At the DFT-PBEsol level, Al5InP2As3Sb (P1) shows a hole conductivity effective mass (directional harmonic mean) of 0.277 mₑ.

At the DFT-PBEsol level, the (11-20) surface of Si2CGe (P3m1) (5.2 Å film) shows a mean density of states in a window of roughly ±0.2 eV centred on E_F of 0.258 states/eV per atom.

According to DFT (LDA), Ge3Sb2S3Te3 (Cm) (remark: doubtful) has a hole conductivity effective mass (directional harmonic mean) of 0.162 mₑ.

At the PW91 level, Nb substituting for Ti (next to 6 N) in Ti4CN3 (Pm-3m) (25% Nb) shows a mean density of states in a window of roughly ±0.4 eV centred on E_F of 0.372 states/eV per atom.

According to DFT-PBE, Si substituting for Ga (Si_Ga) in Ni2GaAl (P4/mmm) (dopant: Si, 25%) has a mean density of states in a window of roughly ±0.4 eV centred on E_F of 0.407 states/eV per atom.

According to DFT-PBE, the (100) surface of Ge5C (Imm2) (5.7 Å film) has a vacuum work function of 4.75 eV.

According to BLYP, BaSrHfZrO6 (I-4) has a ΔH_f of -3.46 eV atom⁻¹.

According to DFT (LDA), the (001) surface of B20 MnSi (P213) (4.5 Å film) has a mean density of states in a window of roughly ±0.2 eV centred on E_F of 0.637 states/eV per atom, a degree of spin polarisation around E_F of -20.86 % and a largest single-site spin moment (m_max) of 3.212 μ_B.

At the DFT-PBE level, Zr2Pt2Si3Ge (Pmm2) (remark: doubtful: it includes the strain energy of another functional's geometry) shows a ΔH_f of -0.63 eV atom⁻¹.

At the DFT-PBEsol level, AlBPN (Pmc2_1) shows a ΔH_f of -0.61 eV atom⁻¹.

At the revPBE+D3 level, a neutral As vacancy (V_As) in In3P2As (P3m1) (24-atom supercell, elemental reference states) (remark: doubtful: it includes the strain energy of another functional's geometry) shows a formation enthalpy of 2.29 eV.

According to DFT-r2SCAN, Se substituting for Cl (Se_Cl) in rock-salt potassium chloride (Fm-3m) (on 1 of 16 sublattice sites) has a M_tot per cell of 1 μ_B and a largest single-site spin moment (m_max) of 0.504 μ_B.